Computed values

1. HgZn2Sn (space group F-43m): GGA-PBEsol volume per atom 20 Å³ per atom